Computed values

NiIrMnNb [Pmmm, #47]; optB86b-vdW; density of states within about 0.2 eV of the Fermi level: 0.863 states/eV per atom; mean Fermi velocity: 3.242 10⁵ m/s; spin polarisation near the Fermi level: -17.67 %; largest spin moment on one atom: 2.531 μB
MgCaSe$_{2}$ [R$\bar{3}$m, #166]; DFT (PBEsol); hole mass (harmonic mean over directions): 0.383 m_e; shear modulus (Hill average): 36.01 GPa; Young's modulus (Hill average): 89.58 GPa; elastic constant C11: 103.8 GPa; elastic constant C12: 34.20 GPa